Calculated properties

We ran PBE on orthorhombic CrO₂Cl₂ (No. 43) and found that its enthalpy of formation is -1.28 eV per atom.
We ran r2SCAN on rhombohedral Y₂Fe₉Al₈ (No. 166) and found that its enthalpy of formation is -0.29 eV per atom.
We ran r2SCAN on cubic LiTiPtIn (No. 216) and found that its enthalpy of formation is -0.75 eV per atom.
We ran r²SCAN+rVV10 on Ra2BaI6 (I4/mmm) and found that its enthalpy of formation is -2.04 eV per atom.